DFT results

r²SCAN predicts that HfMoN2 (P-6m2) has a unit-cell parameter a of 2.947 Å, a length of lattice vector c of 5.798 Å, a crystal density of 11.52 g/cm³, a mean distance to the closest neighbouring atom of 2.202 Å and a shortest nearest-neighbor distance of 2.167 Å.
PBE gives W2Pt3Au3 (P4mm) a unit-cell parameter a of 3.968 Å, a length of lattice vector c of 8.416 Å, a crystal density of 19.35 g/cm³, a mean distance to the closest neighbouring atom of 2.783 Å and an average bond length from W to its 12 closest atoms of 2.864 Å.